DFT results

1. Na2YSbSe4 (space group P2/m): r²SCAN density ρ 4.615 g/cm3, nearest-neighbor distance averaged over all atoms 2.914 Å, a-axis lattice constant 7.194 Å, unit cell dimension b 4.128 Å, c lattice constant 7.335 Å, conventional-cell β 108.9 deg
2. Ga3Al4P6Bi (space group R3m): r²SCAN density ρ 3.877 g/cm3, nearest-neighbor distance averaged over all atoms 2.385 Å, a-axis lattice constant 3.938 Å, c lattice constant 68.11 Å, ⟨d⟩ from the Bi site to its 4 NNs 2.636 Å
3. cubic CuTiF6 (space group Fm-3m): r²SCAN density ρ 3.260 g/cm3, nearest-neighbor distance averaged over all atoms 1.884 Å, a-axis lattice constant 7.715 Å, ⟨d⟩ from the Cu site to its 6 NNs 1.988 Å
4. orthorhombic YbAgRuSi2 (space group F222): r²SCAN (remark: doubtful) density ρ 8.516 g/cm3, nearest-neighbor distance averaged over all atoms 2.560 Å
5. LaPt2Si (space group R-3m): r²SCAN density ρ 11.38 g/cm3, nearest-neighbor distance averaged over all atoms 2.670 Å, a-axis lattice constant 4.196 Å, c lattice constant 16.00 Å, ⟨d⟩ from the Si site to its 6 NNs 2.511 Å
6. cubic Ba2ZrPbO6 (space group Fm-3m): r²SCAN density ρ 7.281 g/cm3, nearest-neighbor distance averaged over all atoms 2.274 Å, a-axis lattice constant 8.483 Å, Zr–neighbour distance averaged over the 6 closest atoms 2.084 Å, Pb–neighbour distance averaged over the 6 closest atoms 2.158 Å
7. HfWTi2Si4 (space group Pm): r²SCAN density ρ 7.900 g/cm3, nearest-neighbor distance averaged over all atoms 2.485 Å, a-axis lattice constant 5.002 Å, unit cell dimension b 3.696 Å, c lattice constant 6.486 Å, conventional-cell β 91.17 deg
8. cubic Li2CaSi (space group F-43m): r²SCAN density ρ 1.712 g/cm3, nearest-neighbor distance averaged over all atoms 2.956 Å, a-axis lattice constant 6.828 Å, ⟨d⟩ from the Ca site to its 8 NNs 2.956 Å